{"compound": "SiO₂(101) (α-cristobalite, 4.9 single silanols/nm²)", "system": "band of the O-H stretch of OH bonded to Si (one mode per cell) at the reacting site after the step O-H* + SiH2I2 → O-SiH2I* + HI, simulation cell of 1.6 nm²", "method": "DFT (PBEsol)", "remark": "not checked against measurements; the product may have lower forms", "IR band intensity per simulation cell (electric field along the surface normal) [km/mol]": 37}